Simulation summary

crystal	space group	theory	result
RbSnAs	P3m1	r²SCAN+rVV10	electron DOS effective mass 0.12 m0; 300 K effective density of conduction-band states NC 1e+18 cm⁻³; E_CB2 − E_CB1 2.02 eV; valence-band hole effective mass 0.38 m0; valence band DOS mass 1.2 m0; 300 K effective density of valence-band states NV 3.1e+19 cm⁻³
Ca₅CuAu₂	Pbam	r2SCAN	maximum ρλ over the transport axes 34.1 ×10⁻¹⁶ Ω m²